Computed values

With r2SCAN meta-GGA, we obtain for C_i⁰ in hexagonal HfCr3Ge2 (space group P6_3/mmc, hexagonal) (36-atom supercell) (remark: doubtful) a density of states N(E) averaged over approximately EF ± 0.4 eV of 0.503 states/eV per atom, a spin polarization ratio near the Fermi energy of -52.62 %, a net spin magnetization integrated over the cell of 9.007 μ_B and a largest local spin magnetic moment μ_spin of 2.765 μ_B.